DFT results

Within DFT-PBEsol, trigonal lanthanum scandate (P3m1) is found to have a formation energy of -3.41 eV/atom.

monoclinic ZrNbMoN$_{3}$ (P2$_{1}$/m) was studied in MACE-MPA-0 (machine-learned potential) (remark: doubtful: it relaxed to a cell whose proportions differ from the given one's by over 8%), where its formation energy equals -0.98 eV/atom.

LuCuH2F2 (R3m) was studied in DFT (LDA) (remark: doubtful), where its average electron effective mass equals 0.51 m₀.

Within PBE0@PBE, a 2D form of BiSb$_{3}$Te$_{6}$ is found to have an ionisation energy of 5.67 eV.

rhombohedral Nb$_{3}$CN$_{2}$ (R32) was studied in DFT-r2SCAN, where its calculated E$_{g}$ equals 0.00 eV.

Within DFT-PBE, PbMnTe2 (C2/m) is found to have a density ρ of 7.286 g/cm3, a mean nearest-neighbour (NN) spacing of 3.009 Å, a lattice parameter along the a axis of 7.514 Å, a b lattice parameter of 4.319 Å, a lattice parameter c of 7.692 Å and an angle between the a and c axes of the conventional cell of 109.2 degrees.

Within DFT-PBE, La2FeAlO6 (Fm-3m) (at 6 GPa) is found to have a net spin moment of 0.50 μ_B/atom.

Within r2SCAN+rVV10, rhombohedral GeSiCSn (R3m) is found to have a volume per atom of 17.4 Å³ per atom.

rhombohedral LiInPI (R3m) (at 0.5 GPa) was studied in PBE+D3(BJ) (remark: doubtful), where its harmonic mean of the directional hole effective masses equals 0.391 m₀.

Within MEAM (force field), monoclinic Mn$_{3}$Fe$_{4}$Co (C2/m) (+2% uniaxial strain along [100]) is found to have an elastic strain energy of 2.623 meV per atom and a σ$_{uniaxial}$ (tensile > 0) of 3.616 GPa.

tetragonal Cu$_{2}$InGaSe$_{4}$ (I$\bar{4}$) (-1.5% biaxial strain in the (001) plane) was studied in CHGNet 0.3.0 (machine-learned potential), where its volume per atom equals 23.8 Å³ per atom.

Within MACE-MPA-0 (machine-learned potential), monoclinic RbLiH$_{2}$O$_{2}$ (Pm) is found to have a volume per atom of 15.0 Å³ per atom.

Within DFT-r2SCAN, orthorhombic FePtCoNi (Pmmm) is found to have a density of states N(E) averaged over approximately E$_{F}$ ± 0.2 eV of 0.503 states/eV per atom, an average electron speed at the Fermi level of 4.512 10⁵ m/s, a spin polarization P close to the Fermi level of -38.83 % and a largest local magnetic moment (spin contribution) of 3.184 μ_B.

Within DFT-r2SCAN, a sheet of MoTe2 is found to have an average in-plane Young's modulus of the sheet of 82.20 N/m.

trigonal ZrSi$_{7}$C$_{8}$ (P3m1) was studied in GFN1-xTB (tight binding), where its average electron effective mass equals 4.38 m₀.

Within DFT-PBEsol, trigonal Al$_{2}$AsSb (P3m1) is found to have a lattice parameter along the a axis of 4.177 Å, a lattice parameter c of 6.889 Å, a density ρ of 3.999 g/cm3 and a mean nearest-neighbour (NN) spacing of 2.521 Å.